Calculations on SiMe2(NMe2)2 adsorbed on β-Si3N4(0001) with 6.0 OH and 6.0 NH per nm² (associative (non-dissociative) adsorption at 0.67 nm⁻²) with r2SCAN+rVV10 (remark: the surface is metastable, as it has a lower form) yield a net charge of the adsorbed species by Bader partitioning of 0.14 e and a change in vacuum level on adsorption of -0.89 eV.